{"formula": "Sc3Ti2N4", "sg": "R-3m", "xc": "PET-OMAD-S (machine-learned potential)", "formation energy per atom [eV/atom]": -1.83}
{"formula": "W3Se4", "sg": "R-3", "xc": "r²SCAN", "formation energy per atom [eV/atom]": -0.38}
{"formula": "In6AlAs7", "sg": "R3m", "xc": "GGA-PBEsol", "formation energy per atom [eV/atom]": -0.22}
{"formula": "Rb2PdSSe", "sg": "C2/m", "case": "C2/m order with 50% unlike pairs", "xc": "GGA-PBEsol", "formation energy per atom [eV/atom]": -0.90}